{"compound": "MoSe2", "space_group": "R-3m", "system": "on the lattice of SnSe2", "method": "PBEsol+SOC", "maximum spin magnetic moment on a single atom [Bohr magnetons]": 0.424, "magnitude of the largest atomic orbital magnetic moment [Bohr magnetons]": 0.043}
{"compound": "MnRh2Pd6", "space_group": "C2/m, no. 12", "method": "SevenNet-0 (machine-learned potential)", "remark": "not the ground state; without LO-TO splitting", "highest optical phonon frequency at Γ [cm^-1]": 182}
{"compound": "Ti2NiZn5", "space_group": "I4/mmm, no. 139", "method": "PET-OMat-S (machine-learned potential)", "mean atomic volume [Å^3/atom]": 14.3}
{"compound": "NbMnC", "space_group": "P-62m", "system": "on the lattice of HfMnC", "method": "TM", "mean density of states in a window of roughly ±0.2 eV centred on E_F [states/eV per atom]": 0.656}
{"compound": "MgScTa", "space_group": "I4mm, no. 107", "method": "DFT (r2SCAN)", "elastic stiffness constant C13 [GPa]": 41.10, "elastic stiffness constant C33 [GPa]": 138.4, "elastic stiffness constant C44 [GPa]": 52.25, "ν (Hill average)": 0.292, "longitudinal sound velocity v_l (polycrystalline) [km/s]": 4.389, "aggregate shear-wave velocity V_S [km/s]": 2.380}
{"compound": "NbNi2", "space_group": "I4/mmm, no. 139", "method": "DFT (r2SCAN)", "elastic stiffness constant C13 [GPa]": 146.1, "elastic stiffness constant C33 [GPa]": 393.2, "elastic stiffness constant C44 [GPa]": 75.39, "ν (Hill average)": 0.351}
{"compound": "Al5N3PAs", "space_group": "Imm2, no. 44", "system": "+1% (010) biaxial strain", "method": "DFT (r2SCAN)", "mean atomic volume [Å^3/atom]": 14.2}
{"compound": "high tridymite (SiO2)", "system": "shear strain of +1.2% between the [1-100] and [0001] directions", "method": "BLYP", "remark": "doubtful", "directionally averaged hole effective mass (harmonic mean) [m_e]": 1.499}